Computed values

compound; symmetry; system; method; remark; ΔE_sub [eV]
hexagonal RuWHfC; P-6m2, hexagonal; Cr replacing W, site fraction 1/8; r2SCAN; -; 0.67
cubic AgBC4N4; P-43m, cubic; As replacing N, site fraction 1/16; r2SCAN+D3(BJ); -; 2.31
cubic Zn3Pt; Pm-3m, cubic; Mn replacing Pt, site fraction 1/8; HSE06; -; 1.60
tetragonal TaCs2SI5; I4mm, tetragonal; Br replacing S, site fraction 1/4; PBEsol; -; -0.20
tetragonal Al5Co2Ti; I4/mmm, tetragonal; Ru replacing Co, site fraction 1/8; SevenNet-0 (machine-learned potential); -; 0.03
tetragonal Al4NiCoIr2; P4/mmm, tetragonal; Ag replacing Ni, site fraction 1/4; r2SCAN; -; 1.53
cubic inverse perovskite Ca3GeO; -; Te replacing Ge, site fraction 1/8; PBEsol; doubtful: it includes the strain energy of another functional's geometry; -0.37
Cs2Li4AsSb; Pmm2; Pb substituting for Li (next to 1 As, 3 Li and 2 Sb), 1 in 16; r2SCAN; doubtful; 1.65
rhombohedral Cr6LaS8; R-3, rhombohedral; Se replacing S (3-fold site), site fraction 1/16; PBEsol; -; 0.91
ScZrS; P4/nmm; Mo substituting for Sc, 1 in 8; r2SCAN+SOC; -; 3.16
tetragonal La4Ge2As; I-42d, tetragonal; Bi replacing As, site fraction 1/4; HSE06; -; 1.05
AlTi3C2 MAX phase; -; Ge replacing C, site fraction 1/16; mBEEF; doubtful: it includes the strain energy of another functional's geometry; 4.01
BiTeO4; P1; Sb substituting for Bi (site 3 of 3), 1 in 8; SG4; doubtful: the cell isn't fully relaxed; -0.06
NbTe4; C2/c; In substituting for Nb, 1 in 6; PBEsol; -; 2.25
alpha-Mg3N2; -; Br replacing N (site 2 of 2), site fraction 1/16; mBEEF; -; 4.73
triclinic Ti2Hf5C7; P-1, triclinic; Ta replacing Hf (site 3 of 3), site fraction 1/10; r2SCAN+D3(BJ); -; 0.29